PET-OMAD-S (machine-learned potential) predicts that AgScInAl in Pmmm, no. 47 has a bulk modulus of 83 GPa.

r²SCAN gives YbCo2Ga2 in I4/mmm, no. 139 (-1% isotropic strain within the (001) plane) a ΔE vs. the undeformed cell of 1.181 meV per atom and an average in-plane stress (σxx + σyy)/2 (tensile > 0) of -1.127 GPa.

HSE06+BSE gives CdAg2C2O6 in P-3 a binding energy of the first direct exciton of 0.837 eV, an energy of the first bright exciton of 3.311 eV and a BSE refractive index at 589 nm of 1.894.

GGA-PBEsol predicts that Mg3TaAu4 in P4/mmm, no. 123 has an electronic density of states near the Fermi level (within about 0.2 eV) of 0.386 states/eV per atom, a shear modulus (VRH average) of 42.72 GPa, a Young's modulus (Voigt–Reuss–Hill average) of 114.0 GPa, an elastic stiffness constant C11 of 151.9 GPa, an elastic stiffness constant C12 of 90.79 GPa and an elastic stiffness constant C13 of 103.5 GPa.

rev-vdW-DF2 gives HfSn2Se6 in R-3, no. 148 an electronic density of states near the Fermi level (within about 0.2 eV) of 0.211 states/eV per atom.

r²SCAN predicts that Hf3Ga2 in P4/mbm, no. 127 has a mean atomic volume of 19.1 Å3/atom.

GGA-PBEsol gives HfZr4Zn5 in P4/mmm, no. 123 (-1.6% uniaxial strain parallel to [100]) a mean atomic volume of 17.7 Å3/atom.

SCAN gives InB7P6As2 in P3m1, no. 156 (+0.8% isotropic strain within the (0001) plane) a theoretical E_gap of 0.00 eV.

GGA-PBEsol gives FeIr2Al4 in I4/mmm, no. 139 (lattice fixed to that of FeCo2Al4) a theoretical E_gap of 0.00 eV.

rev-vdW-DF2 predicts that Zr2SnS2Se4 in P3m1, no. 156 (remark: doubtful: the gap is so narrow that the bands may be inverted) has an average electron effective mass of 0.45 m₀.

rVV10 gives C18H12Br4 in P-1 a mean atomic volume of 12.5 Å3/atom.

optB86b-vdW gives Sn6H16O4P2 in P-1, no. 2 a theoretical lowest direct bandgap of 2.695 eV.

r2SCAN+D3(BJ) predicts that SnPt2STe4Se in Cm, no. 8 ([001]–[010] shear strain: +3%) has an electronic density of states near the Fermi level (within about 0.2 eV) of 0.157 states/eV per atom, a ΔE vs. the undeformed cell of 0.800 meV per atom and a shear stress of 0.330 GPa.

r2SCAN+rVV10 predicts that PbSi2C2 in R3m, no. 160 has a mean atomic volume of 15.1 Å3/atom.

rev-vdW-DF2 gives Pb2W2S3Se5 in P3m1, no. 156 a mean atomic volume of 22.7 Å3/atom.

r²SCAN gives Sc4AgNi2Cd in R-3m, no. 166 (lattice fixed to that of Sc4AgNi2Zn) an electronic density of states near the Fermi level (within about 0.2 eV) of 0.659 states/eV per atom, a shear modulus (VRH average) of 35.66 GPa, a Young's modulus (Voigt–Reuss–Hill average) of 97.16 GPa, an elastic stiffness constant C11 of 167.7 GPa, an elastic stiffness constant C12 of 96.15 GPa and an elastic stiffness constant C13 of 90.31 GPa.